crystal, method, remark, ΔH_r(T = 298 K) [kJ mol⁻¹]
gas-phase reaction between VCl₄ and CH₃ yielding VCl₃ and CH₃Cl by abstraction, CCSD(T)//ωB97X-D3(BJ), the same calculation in ωB97M-V missed its lab check on transition metals' reaction enthalpies, -38.4